Simulation summary

Task: estimate the hybrid DFT (HSE06) result for LiTlS (P3m1) (remark: doubtful: it includes the strain energy of another functional's geometry).
Answer: formation energy -0.8 eV per atom